Simulation summary

orthorhombic TiRuIr2O8 in Pmmm, +2% biaxial strain parallel to (001) by GGA-PBE -> DOS near E_F (about ±0.4 eV) 0.539 states/eV per atom, E_strained − E_unstrained 15.68 meV per atom, mean in-plane stress (negative in compression) 11.24 GPa
defect chalcopyrite CdGa2S4 in I-4 by PBE+D3 -> C33 55.65 GPa, C44 33.54 GPa, Poisson's ratio from the Hill-averaged bulk and shear moduli 0.279, aggregate compressional wave velocity V_P 4.249 km/s, polycrystalline transverse sound velocity 2.352 km/s, Debye temperature from elastic wave velocities 275.4 K [lab value: CdGa2S4 (phase not stated): Debye temperature = 394 K (100 K, calorimetric, effective value from heat capacity at the stated temperature)]
PdNiSn2 in Pmn21 by GGA-PBE -> DOS near E_F (about ±0.2 eV) 0.264 states/eV per atom
tetragonal Si3C in P-4m2, +2.4% biaxial strain parallel to (001) by GGA-PBEsol -> mean atomic volume 15.0 A^3/atom
rhombohedral MgY4ScRh2 in R-3m by PET-OMat-S (machine-learned potential) -> mean atomic volume 23.3 A^3/atom
perovskite barium zirconium sulfide in Pnma, +1.5% biaxial strain parallel to (010) by GGA-PBEsol -> longest Ba–X distance (X = first-shell neighbor) 3.442 Å, out-of-plane strain ε_⊥ for the (010) orientation -0.933 %
orthorhombic ordered W0.4Mo0.6 in Fmmm by GGA-PBEsol -> DOS near E_F (about ±0.2 eV) 0.548 states/eV per atom
cubic PbTiO3 in Pm-3m, at 12 GPa by WC (remark: doubtful) -> m_e* 0.62 m_e
orthorhombic CuAuSn8 in C222 by GGA-PBEsol (remark: doubtful: it includes the strain energy of another functional's geometry) -> E_form -0.07 eV atom⁻¹
orthorhombic ordered Ge0.5Si0.5O2 in Cmmm by r2SCANh -> calculated VBM–CBM gap 4.43 eV
MgZn3Se2Te2 in P3m1 by AM05 -> calculated E_g (direct) 0.832 eV
ordered In0.5Ga0.5Te, 2D sheet by GGA-PBEsol -> average in-plane Young's modulus of the sheet 49.04 N/m
orthorhombic GaScAlN3 in Imm2 by DFT-LDA -> E_form -1.36 eV atom⁻¹
cubic ordered In0.75Ga0.25N in P-43m, +0.75% biaxial strain parallel to (001) by GGA-PBEsol -> mean atomic volume 14.5 A^3/atom
InGa3S4 in P3m1 by PBE+D3(BJ) -> ρ 4.167 g/cc, mean distance to the closest neighbouring atom 2.392 Å, length of lattice vector a 3.654 Å, lattice constant c 15.58 Å, avg. NN distance at the S site (3 neighbors) 2.392 Å
MoSeTe in P-6m2 by optB88-vdW -> bulk modulus 52 GPa